First-principles data

## Cd2 Hg2 Mg2 S4 Se1 Te1 (Cm), 1 + 1 superlattice
HSE results
directionally averaged hole effective mass (harmonic mean): 0.365 m_0

## Ge2 N4 O1 S1 Si2 (Cm), 2 + 2 superlattice
r²SCAN results
directionally averaged hole effective mass (harmonic mean): 1.950 m_0

## Ca2 S3 Se3 Sn4 (P2/m), 1 + 1 superlattice
mBJ results
directionally averaged hole effective mass (harmonic mean): 0.215 m_0

## CsKCAs2 (C2/m), 4 + 4 superlattice
DFT-LDA results
remark: doubtful
directionally averaged hole effective mass (harmonic mean): 1.108 m_0

## Ge2 Hf1 O8 Ti1 (P2/c), 2 + 2 superlattice
GGA-PBEsol results
remark: doubtful
directionally averaged hole effective mass (harmonic mean): 2.863 m_0

## Al1 As1 Rb1 (C2/m)
MS1 results
directionally averaged hole effective mass (harmonic mean): 0.489 m_0

## Ge1 Na2 O3 (Cmc2_1)
r²SCAN results
remark: doubtful
directionally averaged hole effective mass (harmonic mean): 3.421 m_0

## Ge1 S2 Se2 Si1 (P1), 1 + 1 superlattice
MS-PBEl results
directionally averaged hole effective mass (harmonic mean): 0.646 m_0